First-principles data

formula	space group	theory	n(Cu 3d) per atom summed over filled states	EF-referenced center of mass of the occupied Cu 3d partial DOS [eV]
La4Ni5Cu2	P2/m	r2SCAN meta-GGA	9.7	-3.17